{"formula": "Hf3S5Se", "sg": "P3m1", "xc": "PBE+D3(BJ)", "elastic constant C13 [GPa]": 8.18, "elastic constant C33 [GPa]": 43.43, "elastic constant C44 [GPa]": 12.25, "Poisson's ratio (Hill average)": 0.209}
{"formula": "NiAs-type nickel monoantimonide", "case": "initial structure: P63/mmc", "xc": "GGA-PBEsol", "elastic constant C13 [GPa]": 89.35, "elastic constant C33 [GPa]": 200.3, "elastic constant C44 [GPa]": 69.60, "Poisson's ratio (Hill average)": 0.308, "longitudinal speed of sound in a polycrystal [km/s]": 4.795, "transverse speed of sound in a polycrystal [km/s]": 2.526}
{"formula": "ScB2AlN4", "sg": "P-42m", "xc": "GGA-PBE", "elastic constant C13 [GPa]": 155.2, "elastic constant C33 [GPa]": 436.0, "elastic constant C44 [GPa]": 48.70, "Poisson's ratio (Hill average)": 0.350, "longitudinal speed of sound in a polycrystal [km/s]": 9.682, "transverse speed of sound in a polycrystal [km/s]": 4.653}
{"formula": "Sc2InAlN4", "sg": "P3m1", "xc": "GGA-PBEsol", "elastic constant C13 [GPa]": 122.0, "elastic constant C33 [GPa]": 154.9, "elastic constant C44 [GPa]": 57.94}
{"formula": "TaVC2", "sg": "P4/mmm", "case": "using the TaNbC2 cell parameters", "xc": "GGA-PBEsol", "elastic constant C13 [GPa]": 81.17, "elastic constant C33 [GPa]": 496.5, "elastic constant C44 [GPa]": 163.8}
{"formula": "RuNiSi2", "sg": "P4/mmm", "xc": "GGA-PBE", "elastic constant C13 [GPa]": 165.4, "elastic constant C33 [GPa]": 328.1, "elastic constant C44 [GPa]": 74.86, "Poisson's ratio (Hill average)": 0.353, "longitudinal speed of sound in a polycrystal [km/s]": 6.447, "transverse speed of sound in a polycrystal [km/s]": 3.071}
{"formula": "MgZn2Se3", "sg": "P3m1", "xc": "LDA", "elastic constant C13 [GPa]": 40.40, "elastic constant C33 [GPa]": 111.2, "elastic constant C44 [GPa]": 18.85}
{"formula": "Li2TaNbO6", "sg": "R-3", "xc": "GGA-PBE", "elastic constant C13 [GPa]": 96.40, "elastic constant C33 [GPa]": 275.0, "elastic constant C44 [GPa]": 109.9, "Poisson's ratio (Hill average)": 0.219, "longitudinal speed of sound in a polycrystal [km/s]": 6.815, "transverse speed of sound in a polycrystal [km/s]": 4.088}
{"formula": "Mg3SeTe2", "sg": "P3m1", "xc": "GGA-PBEsol", "elastic constant C13 [GPa]": 27.26, "elastic constant C33 [GPa]": 64.52, "elastic constant C44 [GPa]": 10.53, "Poisson's ratio (Hill average)": 0.356, "longitudinal speed of sound in a polycrystal [km/s]": 3.913, "transverse speed of sound in a polycrystal [km/s]": 1.851}
{"formula": "ordered PbGe0.5Sn0.5", "sg": "P-4m2", "xc": "vdW-DF-cx", "elastic constant C13 [GPa]": 30.87, "elastic constant C33 [GPa]": 49.61, "elastic constant C44 [GPa]": 19.63, "Poisson's ratio (Hill average)": 0.325, "longitudinal speed of sound in a polycrystal [km/s]": 2.843, "transverse speed of sound in a polycrystal [km/s]": 1.448}
{"formula": "chalcopyrite zinc silicon diarsenide", "sg": "I-42d", "xc": "GGA-PBEsol", "elastic constant C13 [GPa]": 55.98, "elastic constant C33 [GPa]": 113.2, "elastic constant C44 [GPa]": 57.92, "Poisson's ratio (Hill average)": 0.254, "longitudinal speed of sound in a polycrystal [km/s]": 5.333, "transverse speed of sound in a polycrystal [km/s]": 3.062}
{"formula": "Al4P2AsSb", "sg": "P-42m", "xc": "GGA-PBE", "elastic constant C13 [GPa]": 49.80, "elastic constant C33 [GPa]": 104.6, "elastic constant C44 [GPa]": 49.87, "Poisson's ratio (Hill average)": 0.258, "Vickers hardness (empirical estimate) [GPa]": 5.948, "longitudinal speed of sound in a polycrystal [km/s]": 6.128}
{"formula": "Ba2PbTi3O9", "sg": "P-3m1", "xc": "GGA-PBEsol", "elastic constant C13 [GPa]": 104.7, "elastic constant C33 [GPa]": 340.4, "elastic constant C44 [GPa]": 103.2, "Poisson's ratio (Hill average)": 0.251, "longitudinal speed of sound in a polycrystal [km/s]": 6.912, "transverse speed of sound in a polycrystal [km/s]": 3.983}
{"formula": "Sn3PtS7Se", "sg": "R3m", "xc": "GGA-PBEsol", "elastic constant C13 [GPa]": 21.59, "elastic constant C33 [GPa]": 103.8, "elastic constant C44 [GPa]": 27.24, "Poisson's ratio (Hill average)": 0.230, "longitudinal speed of sound in a polycrystal [km/s]": 3.912, "transverse speed of sound in a polycrystal [km/s]": 2.316}
{"formula": "YAlN2", "sg": "P-4m2", "xc": "GGA-PBEsol", "elastic constant C13 [GPa]": 130.9, "elastic constant C33 [GPa]": 170.6, "elastic constant C44 [GPa]": 35.39, "Poisson's ratio (Hill average)": 0.380, "longitudinal speed of sound in a polycrystal [km/s]": 6.763, "transverse speed of sound in a polycrystal [km/s]": 2.972}
{"formula": "Pb2F2ClBr", "sg": "P4mm", "xc": "GGA-PBE", "elastic constant C13 [GPa]": 26.90, "elastic constant C33 [GPa]": 28.18, "elastic constant C44 [GPa]": 13.49, "Poisson's ratio (Hill average)": 0.314, "longitudinal speed of sound in a polycrystal [km/s]": 2.725, "transverse speed of sound in a polycrystal [km/s]": 1.418}
{"formula": "Sc2Ge2Se5", "sg": "P-3m1", "xc": "rVV10", "elastic constant C13 [GPa]": 22.03, "elastic constant C33 [GPa]": 60.60, "elastic constant C44 [GPa]": 15.01}
{"formula": "SnGe4SiN8", "sg": "R3m", "xc": "GGA-PBEsol", "elastic constant C13 [GPa]": 89.48, "elastic constant C33 [GPa]": 501.1, "elastic constant C44 [GPa]": 126.8, "Poisson's ratio (Hill average)": 0.236, "Vickers hardness (empirical estimate) [GPa]": 22.20, "longitudinal speed of sound in a polycrystal [km/s]": 8.166}
{"formula": "ordered Ga0.2Sc0.8N", "sg": "I4/m", "xc": "GGA-PBEsol", "elastic constant C13 [GPa]": 121.5, "elastic constant C33 [GPa]": 388.6, "elastic constant C44 [GPa]": 161.2}
{"formula": "LiSbS2", "sg": "R-3m", "xc": "PBE+D3", "elastic constant C13 [GPa]": 25.38, "elastic constant C33 [GPa]": 73.04, "elastic constant C44 [GPa]": 27.34, "Poisson's ratio (Hill average)": 0.235, "longitudinal speed of sound in a polycrystal [km/s]": 4.763, "transverse speed of sound in a polycrystal [km/s]": 2.802}
{"formula": "SnSi5C6", "sg": "P3m1", "xc": "GGA-PBEsol", "elastic constant C13 [GPa]": 62.43, "elastic constant C33 [GPa]": 498.7, "elastic constant C44 [GPa]": 130.7}
{"formula": "ScYN2", "sg": "P4/mmm", "xc": "r²SCAN", "elastic constant C13 [GPa]": 94.93, "elastic constant C33 [GPa]": 371.9, "elastic constant C44 [GPa]": 147.8, "Poisson's ratio (Hill average)": 0.195, "longitudinal speed of sound in a polycrystal [km/s]": 8.580, "transverse speed of sound in a polycrystal [km/s]": 5.283}
{"formula": "In2GaAl3N6", "sg": "P3m1", "xc": "GGA-PBE", "elastic constant C13 [GPa]": 87.72, "elastic constant C33 [GPa]": 327.6, "elastic constant C44 [GPa]": 69.21, "Poisson's ratio (Hill average)": 0.277, "Vickers hardness (empirical estimate) [GPa]": 12.63, "longitudinal speed of sound in a polycrystal [km/s]": 7.273}
{"formula": "Mg2Cd2Se3Te", "sg": "P3m1", "xc": "GGA-PBE", "elastic constant C13 [GPa]": 28.40, "elastic constant C33 [GPa]": 68.51, "elastic constant C44 [GPa]": 12.47}